Calculated properties

DyMnC2 in Amm2 | DFT (r2SCAN) | density 7.92 g/cm³ | energy above competing phases -16 meV/atom | states at Fermi level 0.30 per eV per atom